First-principles data

rev-vdW-DF2 predicts that tantalum incorporated on the indium sublattice (site 2 of 2) in γ-indium(II) selenide in R3m, no. 160 (1 in 14) has a total magnetization of the cell of 2.001 Bohr magnetons and a max. atomic spin moment m$_s$ of 1.037 Bohr magnetons.
r2SCAN+rVV10 predicts that tin incorporated on the indium sublattice in cubic Ba$_2$RuInO$_6$ in Fm$\bar{3}$m, no. 225 (1 in 4) (remark: not the ground state) has a total magnetization of the cell of 11.07 Bohr magnetons and a max. atomic spin moment m$_s$ of 1.712 Bohr magnetons.
HSE12s predicts that tetragonal NbRhAu in I4mm, no. 107 has a DOS near E$_F$ (about ±0.4 eV) of 0.446 states/eV per atom.
PET-OMat-S (machine-learned potential) predicts that a tetragonal Ti$_5$Sb$_3$(101) slab in I4/mcm, no. 140 (7.2 Å film) has an E$_{surf}$ of 0.96 J m⁻².